Simulation summary

monoclinic Al₄As₃Sb (Cm, no. 8) (biaxially strained by +4.5% in the (010) plane) was studied in LDA, where its electron effective mass equals 0.08 m_e. Li5ClBr4 (I4/mmm) was studied in PBE, where its electron effective mass equals 0.37 m_e. Within PBE, Si3CO8 (C2) is found to have an electron effective mass of 0.53 m_e. Within PBEsol, cubic TlBr (F4̄3m, no. 216) (same cell size and shape as TlCl) is found to have an electron effective mass of 0.62 m_e. Experimentally, unstrained TlBr (Pm-3m) has an electron mass of 0.52 m_e (polaron mass, low temperature, cyclotron resonance). Within rVV10, W4SeTe7 (Pm) is found to have an electron effective mass of 0.56 m_e. In2Ge2O7 (Fd-3m) (at 4 GPa) was studied in r2SCAN+D3(BJ), where its electron effective mass equals 0.23 m_e. Within LDA, an ultrathin sheet of GeSb₂S₂Te₂ (-0.8% in-plane biaxial strain) (remark: doubtful) is found to have an electron effective mass of 0.28 m_e. Within r2SCAN, orthorhombic Zr₂PbCdS₆ (Pmm2, no. 25) (remark: doubtful) is found to have an electron effective mass of 0.50 m_e. Within RPBE, an ultrathin sheet of Ga₂SeS (-1% in-plane biaxial strain) is found to have an electron effective mass of 0.20 m_e. Within PBE, trigonal LuScO₃ (P3m1, no. 156) is found to have an electron effective mass of 1.03 m_e. monoclinic Al₄AsSb₃ (Cm, no. 8) (biaxially strained by +1.5% in the (010) plane) was studied in PBEsol, where its electron effective mass equals 0.10 m_e. Within PBE, Sr2BiNbO6 (I4/m) is found to have an electron effective mass of 0.58 m_e. Within PBEsol, NaLaSeTe (R3m) is found to have an electron effective mass of 0.48 m_e. Within GFN1-xTB (tight binding), orthorhombic MoWS₄ (Pmma, no. 51) (remark: doubtful: it relaxed to a cell whose proportions differ from the given one's by over 8%) is found to have an electron effective mass of 0.76 m_e. tetragonal Ruddlesden-Popper Sr3Hf2O7 (I4/mmm) (+1.2% uniaxial strain along [110]) was studied in PBE, where its electron effective mass equals 0.52 m_e. Ga5P2As3 (Imm2) was studied in r2SCAN, where its electron effective mass equals 0.08 m_e. Within GLLB-SC, monoclinic Ga₃InN₄ (Cm, no. 8) (biaxially strained by +1% in the (100) plane) is found to have an electron effective mass of 0.13 m_e. rhombohedral HgMgSe₂ (R3m, no. 160) (at a pressure of 4.5 GPa) was studied in GLLB-SC, where its electron effective mass equals 0.09 m_e. Within PBE, monoclinic BaNCTeCl (P2₁/m, no. 11) (biaxially strained by +1.2% in the (100) plane) is found to have an electron effective mass of 1.70 m_e. Within PBEsol, rhombohedral Al₃InO₆ (R3, no. 146) (biaxially strained by +0.75% in the (101̄0) plane) is found to have an electron effective mass of 0.35 m_e. monoclinic AsSbSe₂Te (P2/m, no. 10) was studied in r2SCAN+D3(BJ) (remark: doubtful: the gap is so narrow that the bands may be inverted), where its electron effective mass equals 0.10 m_e. Li2TaNbO6 (Fm-3m) (at 5 GPa) was studied in mBJ (remark: doubtful), where its electron effective mass equals 0.53 m_e. Within mBJ, Sr3O2Se (P-3m1) is found to have an electron effective mass of 0.52 m_e. Within PBE, Hf2ZrGeS8 (P-42m) (at 5 GPa) is found to have an electron effective mass of 0.23 m_e.